{"formula": "clean amorphous InGaZnO4 surface", "case": "O atom (bonded to C and Al, and to Zn of the surface) of intact adsorbed AlMe2(OiPr), coverage = 0.86/nm2", "xc": "r2SCAN on r2SCAN+rVV10 geometries", "remark": "one small patch, and a learned potential made the glass", "Q_Bader of O (ground state) [e]": -1.33, "final-state Bader charge of O, including the core-hole charge [e]": -0.79, "Bader electrons gained by the adsorbate upon core-hole creation (overestimates the charge transfer)": 0.20}
{"formula": "one Ir atom on free-standing monolayer 1H-WS2 with two neighbouring S vacancies in the upper face", "case": "where it lands from above", "xc": "r2SCAN+rVV10", "Bader partial charge of iridium [e]": -0.43, "μ_Ir (Hirshfeld) [μ_B]": 0.68, "total magnetization [μ_B]": 1, "shortest Ir-W distance [angstrom]": 2.47}
{"formula": "bare WC(0001), ending in W", "case": "reaction SiMe3(NMe2) → SiC4H12N* + CH3* (SiMe3(NMe2) = (dimethylamino)trimethylsilane), in-plane cell area 0.88 nm²", "xc": "r2SCAN+rVV10", "remark": "this method missed its lab check on barriers; a lower, reacted state exists", "activation energy E_a referenced to the adsorbed state [eV]": 0.60}
{"formula": "gaseous Ti(NH2)2(NMe2)⁺", "case": "singlet, cation of: diamido(dimethylamido)titanium", "xc": "ωB97X-D3(BJ)", "energy of zero-point vibrations [eV]": 3.622}
{"formula": "Ta/N co-substituted rutile TiO2 (2 Ti-site Ta and 2 O-site N per 8 f.u.)", "case": "most stable configuration found, cell and ions fully relaxed, P1 symmetry, ideal rutile axes (a ≤ b)", "xc": "PBEsol on r2SCAN+rVV10 geometries", "remark": "this method missed its lab check", "aa component of the electronic dielectric tensor": 7.55, "ε_∞ (E ∥ b)": 7.55, "optical permittivity ε_∞ along c": 8.96}
{"formula": "clean Si(001)-(2×1) terraces separated by rebonded SB steps", "case": "reaction H2O(g) → OH* + H* (dissociative adsorption) at two neighbouring rebonded atoms at a step's foot (bare Si and bare Si), in-plane supercell area 4.73 nm²", "xc": "HSE06-D3(BJ)//r2SCAN+rVV10", "remark": "not checked against measurements; the steps were kept buckled, though a level form with spins is lower in some methods", "pre-reaction adsorption energy, negative when bound [eV]": -0.93}
{"formula": "ruthenium metal (Ru)", "sg": "P6_3/mmc", "case": "(0001) cleavage through a layer of substitutional Al on Ru sites, 3.95 Al atoms/nm² (1 per 4 primitive surface cells), charge-neutral supercell, cleaved between atomic layers 2.13 Å apart, Al on the relaxed cleavage surface", "xc": "r2SCAN meta-GGA", "partial charge on aluminum from Bader analysis [e]": 1.59, "minimum Al-Ru distance [angstrom]": 2.709, "vertical position of Al with respect to the outermost host atom (positive outward) [angstrom]": 0.16}
{"formula": "a free-standing (001) film of 6 cation layers cut from polar orthorhombic (Pca21) HfO2", "case": "polar axis c, 1×2 cell, with 3 × (F⁻ added on the positive face and O replaced by F on the negative face) per 52 Å² cell", "xc": "HSE06 on r2SCAN+rVV10 geometries", "remark": "not checked against measurements; includes the effect of the field from its faces' net charge; it may have no barrier to the lower form; only metastable", "area-normalized excess energy ΔE/2A (average of both faces, relative to the crystal and free HF and H2O at 0 K) [J/m²]": 0.485, "relative energy (references: monoclinic P21/c bulk, free HF and free H2O, 0 K) [meV per cation]": 204.6}
{"formula": "gas-phase abstraction Ru(EtCp)(dmpd) + CH3 → Ru(CH3C(CH2)CHC(CH2)CH2)(EtCp) + CH4", "case": "dmpd: 2,4-dimethylpentadienyl", "xc": "ωB97M-V//ωB97X-D3(BJ)", "remark": "this method missed its lab check on transition metals' reaction enthalpies", "H(products) − H(reactants) at 298 K [kJ/mol]": -42.3, "reaction Gibbs energy Δ_rG at 100 °C and 1 bar [kJ/mol]": -42.1, "reaction Gibbs energy Δ_rG at 200 °C and 1 bar [kJ/mol]": -41.3, "reaction Gibbs energy Δ_rG at 300 °C and 1 bar [kJ/mol]": -40.3, "reaction Gibbs energy Δ_rG at 400 °C and 1 bar [kJ/mol]": -39.1}
{"formula": "TiAl2", "sg": "Cmmm", "case": "random distribution of titanium vacancies, 6.2 defects per 100 lattice sites, i.e. 19% of the Ti sublattice", "xc": "r2SCAN on PBEsol geometries", "approx. Ti share of PDOS(E_F) [%]": 86, "approx. Al share of PDOS(E_F) [%]": 14}
{"formula": "silicon-rich hydrogenated amorphous silicon nitride (SiN:H) with 13% H (modelled as Si52N56H16)", "case": "reaction Si-H + HF → Si-F + H2 of one molecule with one Si-H bond, at one 1.49 Å bond picked for a low product, with the attacked Si bonded to 1 H and 3 N, and the leaving H to 1 Si", "xc": "rev-vdW-DF2 on r2SCAN+rVV10 geometries", "remark": "barely checked against measurements; the glass is a bond-switching model; probably about 0.2 eV too low, to judge by coupled cluster on molecules", "saddle-point energy (isolated molecule + pristine glass taken as zero) [eV]": 1.03, "activation energy relative to the molecule's lowest-energy state next to the bond [eV]": 1.14}
{"formula": "hydroxylated monoclinic ZrO2(-111), with 4.5 bridging OH per nm²", "case": "reaction [C4H10O3P]H* + MoO2Cl2 → [C4H10O3P]MoO2Cl* + HCl at a full inhibitor layer of butylphosphonic acid (bound by BuPO3H2 + OH* → PC4H10O3* + H2O; 4.5 per nm²), 1.33 nm² cell, gas at 10 Pa", "xc": "transition-state theory on rev-vdW-DF2//r2SCAN+rVV10", "remark": "not checked against measurements; a chelated product may be lower; the reference layer relaxed to a lower form; the separated products may be too high; with estimated vibrations", "E_a for desorption of the gaseous product (Arrhenius, 400 °C) [eV]": 0.42, "lg(k_des/s⁻¹) for gaseous product desorption, T = 400 °C": 11.9}
{"formula": "gas-phase dissociative ionization e⁻ + GaH3(NHMe2) → GaH3⁺ (as loosely held pieces) + HNMe2 + 2 e⁻", "xc": "r2SCAN-D4//ωB97X-D3(BJ)", "remark": "not checked against measurements", "thermochemical onset at 0 K [eV]": 11.26}
{"formula": "[Pb(C4H4O6)(H2O)] in water", "case": "distorted seesaw, singlet, ligand bound by 1 alcohol OH and 2 carboxyl O, protonated at alcohol O and coordinated alcohol O; ligand, in any protonation state: L-tartrate", "xc": "ωB97M-V/SMD//B3LYP-D4 with no outer waters", "minimum WBI of the Pb–O bonds to the ligand's carboxyl donor atoms": 0.34, "maximum Pb–O(carboxyl) Wiberg bond index (WBI)": 0.35, "Wiberg bond order from Pb to the ligand's alcohol OH": 0.20, "Wiberg bond index (WBI) of the Pb–water bond": 0.22}
{"formula": "the gas-phase reaction P(NHMe)3 → P(NHMe)2 + NHMe", "xc": "PBE0-D3(BJ)", "remark": "not checked against measurements", "bond dissociation enthalpy at 298 K [kJ/mol]": 307.0, "entropy of reaction, ΔS_rxn (T = 298 K, P = 1 bar) [J/(mol K)]": 189}
{"formula": "AlN in the flat-layer P6_3/mmc-type hexagonal structure (planarity imposed), 16.7% of cation sites occupied by In", "case": "epitaxially strained to the (0001) plane of the wurtzite phase at +1% biaxial strain, single Al40In8N48 SQS", "xc": "HSE06 on r2SCAN+rVV10 geometries", "remark": "not checked against measurements", "E_VBM − E_VBM(wurtzite film), aligned at the anions [eV]": 1.07, "bottom of the conduction band relative to that in the wurtzite film after aligning at the anion sites [eV]": 0.62}
{"formula": "amorphous mixed oxide of indium, gallium and zinc in the atomic proportions 1:3:2", "case": "Ga atom (with a share of the trapped electrons; neighbours O at 1.89, 1.90 and 1.99 Å; nearest metal Ga at 2.45 Å; 3.46 Å from the defect) at interstitial H (charge -1; as a hydroxyl; nearest metals Ga at 2.4 Å, Zn at 2.7 Å, Ga at 2.9 Å, In at 3.1 Å and In at 3.2 Å)", "xc": "r2SCAN meta-GGA", "remark": "not checked against measurements; a learned potential made the glass; metals trap two of the electrons, and in HSE06 such forms are almost never as stable as charge +1; includes a lasting rearrangement of the glass; without the cell's charged background, about 0.2 eV higher per unit of positive charge; with the core hole its sign may differ", "initial-state Ga 1s core-level binding energy shift relative to the Ga average in the defect-free film [eV]": 0.26, "change in the atom's initial-state Ga 1s binding energy on introducing the defect [eV]": 0.07}
{"formula": "an isolated pair of neutral S and K atoms", "case": "lowest electronic state found, relative to the separate atoms", "xc": "scalar-relativistic ωB97M-V", "remark": "not checked against measurements", "pair potential V(r) at r = 0.15 Å [eV]": 10695.8, "pair potential V(r) at r = 0.2 Å [eV]": 6139.6, "pair potential V(r) at r = 0.25 Å [eV]": 3898.0, "pair potential V(r) at r = 0.3 Å [eV]": 2696.1, "pair potential V(r) at r = 0.35 Å [eV]": 1878.0, "pair potential V(r) at r = 0.4 Å [eV]": 1330.2}
{"formula": "amorphous In-Ga-Zn oxide (In:Ga:Zn = 3:1:2)", "case": "O atom (neighbours Zn at 1.89 Å (which has 5 O), Ga at 2.01 Å (5 O), In at 2.13 Å (5 O), Ga at 2.13 Å (5 O); 3.83 Å from the defect) at an O vacancy holding two H (charge 0; as two H on metals; the missing O was bonded to 2 In and 1 Ga; nearest metals In at 1.8 Å, Ga at 2.1 Å, In at 2.4 Å, Ga at 3.1 Å and Zn at 3.4 Å)", "xc": "LAK on r2SCAN geometries", "remark": "such values missed their lab check; a learned potential made the glass; includes a lasting rearrangement of the glass", "C_Q (e²qQ/h) of ¹⁷O [MHz]": 2.44, "electric-field-gradient (EFG) asymmetry η": 0.46}
{"formula": "otherwise H-saturated Si(001)(2×1)", "case": "reaction PH2* + H* → PH* + H2(g) (elimination from an adsorbed fragment; the group's H leaves with the other site's H) at the two atoms of one dimer (Ge-PH2 and Ge-H), in-plane supercell area 2.36 nm²", "xc": "RPBE//r2SCAN+rVV10", "remark": "not checked against measurements", "ΔE_r at the best site identified, products at infinite separation [eV]": 0.93}
{"formula": "ZnO in the flat-layer P6_3/mmc-type hexagonal structure (planarity imposed), 16.7% of cation sites occupied by Mg", "case": "epitaxially strained to the (0001) plane of the wurtzite phase at +1% biaxial strain, single Zn40Mg8O48 SQS", "xc": "DFT (PBEsol)", "remark": "not checked against measurements", "relative energy with respect to the wurtzite film [meV per formula unit]": 173.6}
{"formula": "gas-phase reaction B(SiMe3)Cl2 → BCl2 + SiMe3", "xc": "ωB97M-V//PBE0-D3(BJ)", "remark": "not checked against measurements", "bond dissociation enthalpy at 298 K [kJ/mol]": 383.0, "ΔG_rxn at 298 K and 1 bar [kJ/mol]": 335, "ΔG_rxn at 500 K and 1 bar [kJ/mol]": 301, "ΔG_rxn at 700 K and 1 bar [kJ/mol]": 267}
{"formula": "C2H5/Ir(211) adsorption system", "xc": "r2SCAN+rVV10//rev-vdW-DF2", "remark": "the same calculation in rev-vdW-DF2 missed its lab check", "ΔE_form (ref. CH4(g) and H2(g)) [eV]": 0.21}
{"formula": "gas-phase reaction SiCl(CH3)3 + SiH(OSiH3)3 → SiH(CH3)3 + SiCl(OSiH3)3", "case": "second reactant: a molecular model of a hydride; surface modeled: silica", "xc": "transition-state theory with Eckart tunneling on ωB97M-V//ωB97X-D3(BJ)", "remark": "not checked against measurements", "log10 of the per-collision reaction probability at 100 °C in the high-pressure limit": -30.1, "log10 of the per-collision reaction probability at 200 °C in the high-pressure limit": -25.1, "log10 of the per-collision reaction probability at 300 °C in the high-pressure limit": -21.8, "log10 of the per-collision reaction probability at 400 °C in the high-pressure limit": -19.5}
{"formula": "amorphous mixed oxide of indium, gallium and zinc in the atomic proportions 1:1:4", "case": "O atom (bonded to 1 Ga and 3 Zn; 2.87 Å from the defect) at an O vacancy holding one H (charge +1; as H on metal; the missing O was bonded to 2 Ga and 1 Zn; nearest metals Zn at 1.9 Å, Ga at 1.9 Å, Ga at 1.9 Å, Ga at 3.2 Å and Ga at 3.4 Å)", "xc": "LAK on r2SCAN geometries", "remark": "such values missed their lab check; a learned potential made the glass", "C_Q (e²qQ/h) of ¹⁷O [MHz]": -2.86}
{"formula": "amorphous mixed oxide of indium, gallium and zinc in the atomic proportions 4:1:1", "case": "O atom (bonded to 2 In and 2 Zn at 1.92 to 2.40 Å), melt-quench model no. 2, without defects", "xc": "LAK on r2SCAN geometries", "remark": "such values missed their lab check; a learned potential made the glass", "C_Q (e²qQ/h) of ¹⁷O [MHz]": 2.96}
{"formula": "polar dissociation of an isolated Se(CF3)Cl molecule to SeCl⁻ and CF3⁺ by electron impact", "xc": "r2SCAN-D4//ωB97X-D3(BJ)", "remark": "not checked against measurements", "thermochemical onset at 0 K [eV]": 9.15}
{"formula": "antiparallel bilayer of H-MoTe2 in AbA CbC stacking", "case": "sites labeled bottom to top, uppercase for anions and lowercase for cations", "xc": "r2SCAN+rVV10", "interlayer separation measured between the facing planes of atoms [angstrom]": 3.714, "interlayer shear mode frequency in the rigid-layer approximation [cm⁻¹]": 9.1, "ω_LBM (rigid layers) [cm⁻¹]": 21.3}
{"formula": "polar Pca2₁ phase of HfO2 with 6.25 cat.% Al and compensating vacancies on 1.56% of O sites", "case": "fully relaxed, one Hf30Al2O63 special quasirandom structure (SQS), single-domain, x_1 along the long axis and x_3 along P, with P referenced to fluorite", "xc": "r2SCAN+rVV10", "remark": "not checked against measurements", "elastic constant C11 [GPa]": 337, "elastic constant C22 [GPa]": 400, "elastic constant C33 [GPa]": 407, "elastic constant C23 [GPa]": 133, "elastic constant C13 [GPa]": 97, "elastic constant C12 [GPa]": 131}
{"formula": "α-cristobalite SiO2(101) with 4.9 single silanols per nm²", "case": "O atom (in Cl4HOSi2; bonded to H and Si; accepting an H bond from O, donating an H bond to O) of the adsorbed product of the step O-Si(SiCl3)Cl2* + H2O → O-Si(SiCl3)Cl(OH)* + HCl (earlier: Si2Cl6 binds at O-H and loses Cl as HCl; SiCl3 = trichlorosilyl), coverage 0.61 per nm²", "xc": "r2SCAN on r2SCAN+rVV10 geometries", "remark": "the product may have lower forms", "Q_Bader of O (ground state) [e]": -1.51, "final-state Bader charge of O, including the core-hole charge [e]": -1.06, "Bader electrons gained by the adsorbate upon core-hole creation (overestimates the charge transfer)": 0.14}
{"formula": "gas-phase reaction InCl3(OMe2) → InCl3 + Me2O", "xc": "r2SCAN-D4//PBE0-D3(BJ)", "remark": "this method missed its lab check", "bond dissociation enthalpy at 298 K [kJ/mol]": 97.1}
{"formula": "TaBr2 + O⁻ channel of DEA to gaseous TaOBr2", "xc": "B2GP-PLYP-D3(BJ)//ωB97X-D3(BJ)", "remark": "not checked against measurements; a ground state's spin is unsure", "thermochemical onset at 0 K [eV]": 6.92}